r2SCAN+rVV10 gives HfCl4/hydroxylated α-Al2O3(0001), bridging OH density 15.3 nm⁻² (coverage 0.73 × 10¹⁴ cm⁻², molecular state) (remark: not checked against measurements) an adsorption energy (negative if bound) of -2.66 eV.
r2SCAN+rVV10 gives a substrate-free MoS2 monolayer with sulfur vacancies on 1/16 of its top-face S sites and adsorbed SiCl4 (coverage 0.72 × 10¹⁴ cm⁻², molecular state) (remark: not checked against measurements) an adsorption energy (negative if bound) of -0.43 eV.
r2SCAN+rVV10 predicts that SiH3(NEt2) adsorbed on bare C54-TiSi2(001) (coverage 0.64 per nm², intact) (remark: not checked against measurements; the thin slab distorts; the surface is metastable, as it has a lower form; a bond of the surface opens) has an adsorption energy (negative if bound) of -1.63 eV.
HSE06-D3//r2SCAN+rVV10 predicts that SiH3Cl on Si(111) terminated by one H atom per surface Si atom (coverage 0.87 × 10¹⁴ cm⁻², molecular state) (remark: not checked against measurements) has an adsorption energy (negative if bound) of -0.29 eV.
RPBE-D3//r2SCAN+rVV10 predicts that MoO2Cl2 on an amorphous HfO2 film surface with [OH] = 6.7 nm⁻² (coverage 0.84 × 10¹⁴ cm⁻², molecular state) (remark: not checked against measurements; one small patch, and a learned potential made the glass) has an adsorption energy (negative if bound) of -1.18 eV.
rev-vdW-DF2 predicts that adsorbed Al(CH3)Cl2 on Mo(111) (remark: this method missed its lab check) has an adsorption energy E_ads (negative = bound) of -3.54 eV and a formation energy referenced to solid Al and gas-phase CH4, HCl and H2 of -5.08 eV.
rev-vdW-DF2 predicts that MgCp2 adsorbed on bare θ-TaN(0001), ending in Ta (coverage 1.12 × 10¹⁴ cm⁻², molecular state) (remark: the same calculation in r2SCAN+rVV10 missed its lab check; partly dissociated, with a bond stretched by over 18%; the surface is metastable, as it has a lower form; at best metastable, as a reacted form is lower in r2SCAN+rVV10) has an adsorption energy (negative if bound) of -3.30 eV.
r2SCAN+rVV10 predicts that N2H4 on an amorphous SiO2 film surface with [OH] = 4.1 nm⁻² (coverage 0.69 × 10¹⁴ cm⁻², molecular state) (remark: this method missed its lab check; one small patch, and a learned potential made the glass; the surface is metastable, as it has a lower form) has an adsorption energy (negative if bound) of -1.14 eV.
rev-vdW-DF2 gives Ni(Me-amd)2 adsorbed on Ni-terminated δ-Ni2Si(100) (axes b < a < c) precovered with 6.4 CH3 per nm² (1.57 nm² cell, Me-amd: N,N'-dimethylacetamidinate) (remark: this method missed its lab check on clean surfaces; the surface itself rearranges; the layer rearranges into a higher form than its reference, and a lower one may exist) an adsorption energy E_ads (negative = bound) of -1.71 eV and an E_ads − E_ads(clean surface), positive if weaker of 2.64 eV.
rev-vdW-DF2 gives SiCl4 on TiN(111) capped by 1 ML F in the N lattice sites of the next layer (coverage 1.08 × 10¹⁴ cm⁻², molecular state) (remark: not checked against measurements; an idealized termination) an adsorption energy (negative if bound) of -0.32 eV.
HSE06-D3//r2SCAN+rVV10 predicts that Si0.5Ge0.5(100)-(2×1) with H-capped dimers (one H per dimer atom) and adsorbed SF6 (coverage 0.82 × 10¹⁴ cm⁻², molecular state) (remark: not checked against measurements; one random arrangement of the alloy; at best metastable, as a reacted form is lower in r2SCAN+rVV10) has an adsorption energy (negative if bound) of -0.25 eV.
RPA+rSE@PBEsol//r2SCAN+rVV10 gives the H2S/anatase TiO2(101) adsorption system with a bare substrate (coverage 0.86 × 10¹⁴ cm⁻², molecular state) (remark: this method missed its lab check) an adsorption energy (negative if bound) of -0.89 eV.